First-principles data

* HfTiNi2Cu2In2 [P-4m2], P-4m2 order with 33% unlike pairs: r2SCAN meta-GGA D(E) averaged from about 0.4 eV below to about 0.4 eV above EF 0.404 states/eV per atom, E − E(P-4m2 order, 100% unlike pairs) 81.04 meV atom⁻¹
* CrGeO4 [#113]: TASK D(E) averaged from about 0.4 eV below to about 0.4 eV above EF 0.192 states/eV per atom, spin polarization P close to the Fermi level 99.88 %, highest spin moment of any atom 2.420 μ_B
* HfRhPb [#62], +1.5% uniaxial strain along [100]: DFT (PBEsol) D(E) averaged from about 0.4 eV below to about 0.4 eV above EF 0.554 states/eV per atom, total energy per atom referenced to zero strain 0.778 meV atom⁻¹, tension-positive uniaxial stress 1.042 GPa
* Hf2LuCo9 [#166]: DFT (PBEsol) D(E) averaged from about 0.4 eV below to about 0.4 eV above EF 1.338 states/eV per atom, spin polarization P close to the Fermi level -45.61 %, highest spin moment of any atom 1.373 μ_B
* TiB12 [#225]: DFT (PBEsol) D(E) averaged from about 0.4 eV below to about 0.4 eV above EF 0.141 states/eV per atom, Voigt–Reuss–Hill shear modulus 181.6 GPa, polycrystalline Young's modulus (Hill) 431.9 GPa, elastic constant C11 384.8 GPa, elastic constant C12 155.2 GPa, elastic constant C44 246.9 GPa
* AgTiSnS4 [#74], +2% uniaxial strain along [001], other dimensions held: r2SCAN meta-GGA D(E) averaged from about 0.4 eV below to about 0.4 eV above EF 0.303 states/eV per atom, total energy per atom referenced to zero strain 2.581 meV atom⁻¹, tension-positive uniaxial stress 2.079 GPa
* Cu2CrSe4 [Aem2]: mBEEF D(E) averaged from about 0.4 eV below to about 0.4 eV above EF 0.569 states/eV per atom, spin polarization P close to the Fermi level 30.58 %, highest spin moment of any atom 2.137 μ_B
* HfTiZr2Co2Si6 [#8]: r2SCAN meta-GGA D(E) averaged from about 0.4 eV below to about 0.4 eV above EF 0.682 states/eV per atom